Calculated properties

* free-standing (011) slab of antipolar orthorhombic (Pbca) HfO2 with 8 cation layers, Miller indices referred to a 10.0 × 5.2 × 5.0 Å cell, clean surface: r2SCAN+rVV10 (remark: the same calculation in HSE06 missed its lab check; the k-mesh can miss a band edge) ionisation energy (from the bulk band edge, mean of both faces) 7.01 eV
* a free-standing (211) film of 3 cation layers cut from antipolar orthorhombic (Pbca) ZrO2, indexed on a 10.1 × 5.3 × 5.1 Å cell, bare: one-shot HSE06 on r2SCAN+rVV10 orbitals and geometries (remark: not checked against measurements; the k-mesh can miss a band edge) ionisation energy (mean of both faces) 7.76 eV, electron affinity (mean of both faces) 2.63 eV, computed band gap (counting any surface states) 5.13 eV
* freestanding (110)-oriented monoclinic Hf0.5Zr0.5O2 (P21/c) thin film with a thickness of 4 cation layers, Hf and Zr ordered on alternating planes, unpassivated: one-shot HSE06 on r2SCAN+rVV10 orbitals and geometries (remark: not checked against measurements; the k-mesh can miss a band edge) ionisation energy (mean of both faces) 6.89 eV, electron affinity (mean of both faces) 1.53 eV, computed band gap (counting any surface states) 5.36 eV